HCOOH(ad) → CHOH(ad) + O(ad) on Cp/Rh(111) (Cp precoverage 1.3 × 10¹⁴ cm⁻²), periodic surface cell of 1.57 square nanometres; optB88-vdW//rev-vdW-DF2 (remark: the same calculation in rev-vdW-DF2 missed its lab check on clean surfaces' barriers; the clean surface's cell may differ in width); change in apparent activation energy relative to the clean surface, both measured from the gas phase: -0.07 eV
reaction Ru(dmbd)(CO)3* → Ru(CH3C(CH2)C(CH2)CH2)(CO)3* + H* on Ru(10-15) precovered with 11.8 H per nm², 1.69 nm² cell, dmbd: 2,3-dimethylbutadiene; rev-vdW-DF2 (remark: this method missed its lab check on clean surfaces' barriers; the clean surface was searched harder than the layer; it binds differently on the clean surface); change in apparent activation energy relative to the clean surface, both measured from the gas phase: 3.15 eV
reaction Ti(N(CH3)2)2Cl2* → Ti(N(CH3)2)2Cl* + Cl* on Si-terminated C54-TiSi2(111) precovered with 13.9 H per nm², periodic surface cell of 1.36 square nanometres; r²SCAN+rVV10//rev-vdW-DF2 (remark: the same calculation in rev-vdW-DF2 missed its lab check on clean surfaces' barriers; the surface itself rearranges; may include a further rebuilding of the surface; it binds differently on the clean surface); change in apparent activation energy relative to the clean surface, both measured from the gas phase: 1.29 eV
the reaction HF* → F* + H* on Si-terminated TaSi2(10-12) precovered with 19.6 F per nm², 1.53 nm² cell; RPBE//rev-vdW-DF2 (remark: the layer has a lower arrangement that the search missed; the surface itself rearranges; counts from the reactant's rearranged layer; the top may be too high, as its layer is in a higher form than the reactant's; may include a further rebuilding of the surface; a lower path, on which other bonds change too, may exist; it binds differently on the clean surface); change in apparent activation energy relative to the clean surface, both measured from the gas phase: 1.92 eV
dissociation (CH3)2NNH2* → CH3N(CH2)NH2* + H* on the Mo(110) surface precovered with 1.1 toluene molecules per nm², periodic surface cell of 1.75 square nanometres; optB88-vdW//rev-vdW-DF2 (remark: the same calculation in rev-vdW-DF2 missed its lab check on clean surfaces' barriers; the clean surface's cell may differ in width); change in apparent activation energy relative to the clean surface, both measured from the gas phase: 0.17 eV
the reaction Ir(C2H4)2(Cp)* → Ir(C2H4)(Cp)* + C2H4* on Ir(111) precovered with 1.9 (Cp) per nm², 1.61 nm² cell; optB88-vdW//rev-vdW-DF2 (remark: the same calculation in rev-vdW-DF2 missed its lab check on clean surfaces' barriers; the layer has a lower arrangement that the search missed; the barrier may be too high, as the path starts above the reactants' lowest state; it binds differently on the clean surface; the clean surface's value is doubtful); change in apparent activation energy relative to the clean surface, both measured from the gas phase: 0.05 eV